{"formula": "AlCu2Y", "sg": "Fm-3m", "xc": "r²SCAN", "r2SCAN electron-phonon resistivity at 300 K in the lowest-resistivity direction, including any SOC correction [μΩ cm]": 27.64}
{"formula": "GeNb4Ni", "sg": "I422", "case": "spin-orbit: if heavy", "xc": "r²SCAN", "r2SCAN electron-phonon resistivity at 300 K in the lowest-resistivity direction, including any SOC correction [μΩ cm]": 76.43, "resistivity anisotropy ρ_max/ρ_min (r2SCAN, with any spin-orbit correction)": 1.32, "r2SCAN Ziman electron-phonon resistivity at 77 K, SOC-corrected where applicable [μΩ cm]": 13.78, "d ln ρe-ph/dT at T = 300 K (r2SCAN, SOC-corrected where applicable) [% per K]": 0.363, "τ_Drude (300 K, r2SCAN, SOC-corrected where applicable) [fs]": 8.2, "bare plasma frequency from the r2SCAN functional, after any correction for spin-orbit effects [eV]": 2.56}
{"formula": "N5Zr4", "sg": "C2/m", "xc": "r²SCAN", "r2SCAN electron-phonon resistivity at 300 K in the lowest-resistivity direction, including any SOC correction [μΩ cm]": 49.38}
{"formula": "GeS5Sc6", "sg": "C2/m", "xc": "r²SCAN", "r2SCAN electron-phonon resistivity at 300 K in the lowest-resistivity direction, including any SOC correction [μΩ cm]": 23.87}
{"formula": "Zr3NiO", "sg": "Cmcm", "xc": "r²SCAN", "r2SCAN electron-phonon resistivity at 300 K in the lowest-resistivity direction, including any SOC correction [μΩ cm]": 49.27}
{"formula": "C6Ti5Zr", "sg": "C2/m", "xc": "r²SCAN", "r2SCAN electron-phonon resistivity at 300 K in the lowest-resistivity direction, including any SOC correction [μΩ cm]": 14.67}
{"formula": "Ag3Cd2", "sg": "Fdd2", "xc": "r²SCAN", "r2SCAN electron-phonon resistivity at 300 K in the lowest-resistivity direction, including any SOC correction [μΩ cm]": 5.52}
{"formula": "AlB4Sc3", "sg": "P-6m2", "case": "spin-orbit: if heavy", "xc": "r²SCAN", "r2SCAN electron-phonon resistivity at 300 K in the lowest-resistivity direction, including any SOC correction [μΩ cm]": 19.68, "resistivity anisotropy ρ_max/ρ_min (r2SCAN, with any spin-orbit correction)": 1.86, "r2SCAN Ziman electron-phonon resistivity at 77 K, SOC-corrected where applicable [μΩ cm]": 3.17, "phonon-limited TCR at 300 K [% per K]": 0.410, "τ_Drude (300 K, r2SCAN, SOC-corrected where applicable) [fs]": 8.0, "bare plasma frequency from the r2SCAN functional, after any correction for spin-orbit effects [eV]": 5.11}
{"formula": "NSiTi2", "sg": "P6_3/mmc", "xc": "r²SCAN", "r2SCAN electron-phonon resistivity at 300 K in the lowest-resistivity direction, including any SOC correction [μΩ cm]": 9.62}
{"formula": "ZrCuGe2", "sg": "P4/nmm", "xc": "r²SCAN", "r2SCAN electron-phonon resistivity at 300 K in the lowest-resistivity direction, including any SOC correction [μΩ cm]": 19.75}
{"formula": "Sc3Se2Si", "sg": "P-3m1", "case": "spin-orbit: if heavy", "xc": "r²SCAN", "r2SCAN electron-phonon resistivity at 300 K in the lowest-resistivity direction, including any SOC correction [μΩ cm]": 26.31, "resistivity anisotropy ρ_max/ρ_min (r2SCAN, with any spin-orbit correction)": 1.10, "Ziman resistivity ρe-ph at T = 77 K [μΩ cm]": 3.86, "d ln ρe-ph/dT at T = 300 K (r2SCAN, SOC-corrected where applicable) [% per K]": 0.371, "τ_Drude (300 K, r2SCAN, SOC-corrected where applicable) [fs]": 11.6, "bare plasma frequency from the r2SCAN functional, after any correction for spin-orbit effects [eV]": 3.88}
{"formula": "Sc2Nb3Si3", "sg": "Amm2", "xc": "r²SCAN", "r2SCAN electron-phonon resistivity at 300 K in the lowest-resistivity direction, including any SOC correction [μΩ cm]": 42.98}